Computed values

formula	space group	theory	remark	formation energy [eV/atom]	expt.
CdScKF₆	P312, no. 149	r2SCAN	-	-3.4	-
α-ZrBaP₂O₈	-	r²SCAN+rVV10	doubtful: it includes the strain energy of another functional's geometry	-3.2	-
InPt₂Ti₂Sb	I-42d, no. 122	PET-OMat-S (machine-learned potential)	-	-0.8	-
Sc3CoAu2	P4/mmm	SevenNet-0 (machine-learned potential)	-	-0.7	-
PbSe	I4/mmm	HSE06	doubtful: it includes the strain energy of another functional's geometry	-0.6	PbSe (NaCl type, Fm-3m): formation enthalpy = -23.8 kcal/mol (298 K)
Ta2WTiC2	Pm	PBEsol	-	-0.6	-
Li3NbS4	P-43m	r2SCAN	-	-1.3	-
Al₃Rh₂Ni	P-3m1, no. 164	PET-OMat-S (machine-learned potential)	-	-0.9	-